optB86b-vdW run on WMoS2Te2, vanadium-on-molybdenum substitution in a sheet, under +2.4% of biaxial strain in its plane, 25% V finished: work function φ = 5.23 eV
GGA-PBE run on SnSi3C4 [P3m1] finished: unit-cell edge length a = 3.222 Å, lattice parameter c = 10.61 Å, theoretical density = 4.369 g cm⁻³, average distance from each atom to its closest neighbor = 1.919 Å, minimum distance between any two atoms = 1.856 Å